Simulation summary

NSi₂Y₃ (P4/mbm, tetragonal) by r2SCAN → density 4.71 g/cm³, energy above competing phases 148 meV/atom, cohesive energy 5.52 eV/atom, states at Fermi level 0.22 per eV per atom
Mg₂O₆SnTi (R3, rhombohedral) by HSE06 → computed band gap 4.91 eV
As₂Ca₁₅Mg₆S₁₂Sb₄ (C2/m, monoclinic), (001)-oriented surface by r2SCAN+rVV10 → surface energy 0.72 J/m2
alpha-cristobalite germanium(IV) oxide (P4₁2₁2, tetragonal) by TASK → computed excess of the least direct gap over the band gap in TASK 0.00 eV
CaNiO₃ (Pnma, orthorhombic) by r2SCAN+U → formation energy -1.83 eV/atom
Ti6Ta3Sn4C6 (R-3m), (0001) surface by r2SCAN → work function 5.04 eV
MgCdZn2Se4 (I-42m) by r2SCAN+rVV10 → density 4.90 g/cm³, energy above competing phases 22 meV/atom, cohesive energy 3.11 eV/atom
normal spinel magnesium aluminium oxide, neutral oxygen vacancy by PBEsol → change of the net moment by a vacancy 0.00 μB
Ag₂CdS₄Si (I4̄, tetragonal) by the study of doping limits (r2SCAN, against HSE06's band edges) → p-type doping limit above the valence-band top 0.38 eV, n-type doping limit below the conduction-band bottom 0.85 eV, lower doping limit 0.38 eV
S₃Sc₂Si₂Te₃ (P1, triclinic) by HSE06 → computed band gap 1.69 eV
alpha-sodium aluminum dioxide (R3̄m, rhombohedral), strontium dopant on a sodium site by the study of a defect (r2SCAN, against HSE06's band edges) → defect's formation energy in mid-gap, under the growth that favours it 0.97 eV
MgN₃Ti₂ (Immm, orthorhombic) by r2SCAN → formation energy -1.70 eV/atom
Al₄As₃P (I4̄2m, tetragonal) by HSE06 → computed least direct gap 2.11 eV
AgCu₄Zr (F4̄3m, cubic) by r2SCAN → computed band gap 0.00 eV
In₃Rh₂Te (Fmm2, orthorhombic) by r2SCAN → net magnetic moment 0.00 μB/atom
PtTe₂Y₂ (P3̄m1, trigonal), (0001)-oriented surface by r2SCAN+rVV10 → ionization energy 5.82 eV